First-principles data

NiTa [Cmcm] by HSE12s -> mean atomic volume 14 Å³/atom
Ba2O6RuSn [P4/mmm] by DFT-r2SCAN (remark: doubtful) -> mean atomic volume 14 Å³/atom
HfN4TaTi2 [Pmm2] by DFT-PBEsol -> mean atomic volume 10 Å³/atom
Al4As3GaP2 [Imm2] by DFT (LDA) -> mean atomic volume 21 Å³/atom
MgNaP [P4/nmm] by DFT-r2SCAN -> mean atomic volume 21 Å³/atom
CoPS [Pmn21] by B1WC -> mean atomic volume 13 Å³/atom
AlBeInSSe3 [P1] by DFT-PBEsol -> mean atomic volume 23 Å³/atom
KLaO6Si2 [Fm-3m] by BEEF-vdW -> mean atomic volume 10 Å³/atom